[MACE-MPA-0 (machine-learned potential)] BaPt3Ag2 in P6/mmm, No. 191: enthalpy of formation = -0.38 eV atom⁻¹
[PBEsol] NiAl4Ge in P4/mmm, No. 123: enthalpy of formation = -0.25 eV atom⁻¹